Calculated properties

compound	space group	functional	bulk modulus −V(∂P/∂V) [GPa]	observed
Ni₃AgN	Pm3̄m, #221	r²SCAN	208	-
Y$_7$Zn$_2$Te$_2$	Imm2	r²SCAN	58.2	-
La$_4$NiCu$_3$	Pmm2	r²SCAN	48.2	-
Hf$_3$Cu$_2$Au	P4mm	r²SCAN	139	-
Ti$_8$Al	I4/mmm	r²SCAN	99.6	-
NbPd$_5$P	P4/mmm	r²SCAN	190	-
La$_3$CuO	Cmcm	r²SCAN	57.0	-
Ho$_3$ReB$_7$	Cmcm	r²SCAN	173	-
LaRh3Pd2	P6/mmm	r²SCAN	162	-
HfZrN	P3m1	r²SCAN	166	-
BiTaW2O10	Amm2	r²SCAN	124	-
π-tin monosulfide	-	r²SCAN+rVV10	26.8	SnS (gamma): bulk modulus 86 GPa
La$_2$SbN	Pnma	r²SCAN+rVV10	37.3	-
orthorhombic indium molybdate	-	r²SCAN	27.1	-
Ce$_3$Os	Pnma	r²SCAN	29.4	-
Er$_5$Ga$_3$	P6$_3$/mcm	r²SCAN	63.3	-